First-principles data

Task: estimate the DFT (r2SCAN) result for ScIn2Ga4AlAs8 [Pm].
Answer: formation energy -0.49 eV per atom

Task: estimate the DFT (r2SCAN) result for NbNi3 [P63/mmc].
Answer: density 9.281 g/cm³, mean distance to the nearest neighbour 2.498 Å, lattice constant a 5.092 Å, lattice constant c 4.287 Å and mean distance from Nb to its 12 nearest neighbours 2.583 Å

Q: What does hybrid DFT (HSE06) give for CrCu4Se4 [I-42m, no. 121]?
A: The largest spin moment on one atom is 3.096 μB.

Q: What does DFT (r2SCAN) give for ordered Hg0.5Zn0.5S(010) surface [Pna21, no. 33] (7.9-Å-thick slab)?
A: The computed smallest direct gap is 1.988 eV.

Q: What does DFT (r2SCAN) give for AlAu5Mg4(110) surface [P4/mmm, no. 123] (9.2-Å-thick slab)?
A: The mean distance to the nearest neighbour is 2.756 Å, the distance between the film's outermost nuclei is 7.022 Å and the shortest distance between two atoms is 2.658 Å.

Task: estimate the mBEEF result for a Si-for-As substitution (site 3 of 3) in Al5As3BN3 [P3m1, no. 156] (site fraction 1/12).
Answer: density of states within about 0.4 eV of the Fermi level 0.088 states/eV per atom

Q: What does rVV10 give for a neutral Sn-on-S antisite (site 1 of 5) in Mo3SnS5Se3 [P3m1] (36-atom cell) (remark: doubtful: the moment doesn't fit the electron count, so bands are partly filled on this k-mesh)?
A: The net spin moment of the cell is 1.006 μB and the largest spin moment on one atom is 0.153 μB.

Task: estimate the DFT (PBEsol) result for the (100) surface of WMoCr [P4/nmm] (7.6 Å film).
Answer: work function 4.14 eV

Task: estimate the PET-OMat-S (machine-learned potential) result for Ag4Zn5 [I4/mmm, no. 139].
Answer: formation energy -0.05 eV per atom

Q: What does DFT (r2SCAN) give for Ir7Rh [Fm-3m, no. 225]?
A: The density of states within about 0.4 eV of the Fermi level is 0.951 states/eV per atom.

Task: estimate the hybrid DFT (HSE06) result for the (10-10) surface of Sc2Fe3Al [P63/mmc] (4.3 Å film).
Answer: computed band gap 0.00 eV

Task: estimate the r²SCAN+D3(BJ) result for a Ti-for-Zr substitution in ordered ZrBr2.5Cl0.5 [Amm2, no. 38] (site fraction 1/8).
Answer: substitution energy 0.42 eV